Calculated properties

crystal & space group & case & method & remark & result \\
\hline
Al$_{4}$Te$_{2}$SeS & - & nanosheet & LDA & doubtful & VBM depth below vacuum 5.22 eV \\
InAl4N5 & R-3m & - & r2SCAN & - & a 2.941 Å; c lattice constant 36.41 Å \\